{"compound": "B3N2P", "space_group": "Imm2, No. 44", "system": "+3.6% equibiaxial strain in (100)", "method": "evGW0@r²SCAN", "calculated band gap [eV]": 1.44}
{"compound": "Sc2InAl2N5", "space_group": "C2/m", "system": "+2% biaxial strain in the (001) plane", "method": "DFT (LDA)", "calculated band gap [eV]": 1.62}
{"compound": "BiSbO4", "space_group": "I41/a, No. 88", "method": "DFT-r2SCAN", "calculated band gap [eV]": 2.90}
{"compound": "YTeF", "space_group": "R-3m, No. 166", "method": "mBJ", "calculated band gap [eV]": 1.03}
{"compound": "Pb3SrS4", "space_group": "R-3m, No. 166", "system": "uniaxially strained by -0.5% along [1-100]", "method": "DFT-PBEsol", "calculated band gap [eV]": 0.77}
{"compound": "ordered MoSe0.5Te1.5", "space_group": "Pm, No. 6", "system": "uniaxially strained by -3% along [100]", "method": "HSE06+D3(BJ)", "calculated band gap [eV]": 0.00}
{"compound": "Al2CuAuO4", "space_group": "P-6m2, No. 187", "system": "fixed AuCuGa2O4 cell", "method": "LDA+U", "calculated band gap [eV]": 0.98}
{"compound": "WVTiN3", "space_group": "P-6, No. 174", "method": "DFT-PBEsol", "calculated band gap [eV]": 0.00}
{"compound": "ordered Cd0.5Hg0.5S", "space_group": "I-42d, No. 122", "system": "+1% equibiaxial strain in (100)", "method": "DFT-r2SCAN", "calculated band gap [eV]": 0.59}
{"compound": "Al2PtNi", "space_group": "P4/mmm, No. 123", "system": "under uniaxial strain of +1.6% in the [001] direction, other dimensions fixed", "method": "r²SCAN+rVV10", "calculated band gap [eV]": 0.00}
{"compound": "VTi2ZrN4", "space_group": "R3m, No. 160", "method": "DFT-HSE06", "calculated band gap [eV]": 0.00}
{"compound": "ZrWGe2", "space_group": "P-6m2, No. 187", "method": "DFT-r2SCAN", "calculated band gap [eV]": 0.00}